According to r2SCAN+rVV10, C8H16N2O6Zn (space group No. 14) has an E_form of -0.56 eV atom⁻¹.
At the r2SCAN shifted to the HSE06 gap level, AcAlF6 (space group No. 166) shows a n(0) of 1.53, a high-frequency dielectric constant of 2.33, a RI at 589 nm of 1.53, a long-wavelength birefringence of 0.019, an optical anisotropy Δn (589 nm) of 0.020 and an Abbe number (ν_d) of 120.
At the r2SCAN level, MgRh2As (space group No. 123) shows a mean Mg Bader volume of 4.9 Å3, a mean Rh Bader volume of 18.0 Å3 and a mean As Bader volume of 16.2 Å3.
According to r2SCAN, Er3Pt (space group No. 62) has a mean Er Bader volume of 23.1 Å3 and a mean Pt Bader volume of 36.1 Å3.
According to r2SCAN+rVV10, Sr2In2Bi2P (space group No. 12) has a real part of the dielectric function at 633 nm of 1.0 and an imaginary part of the relative permittivity at 633 nm of 12.
At the r2SCAN+rVV10 level, Rb2TlI3 (space group C2/m) shows an I 5p-band center vs. VBM (occupied states) of -0.95 eV.
According to r2SCAN, Li3Mn2US6 (space group C2/m) has a S 3p-band center vs. VBM (occupied states) of -2.79 eV.
At the r2SCAN level, Ti2Ta4C3Sb3 (space group No. 15) shows a cell volume per atom of 15.5 Å^3/atom.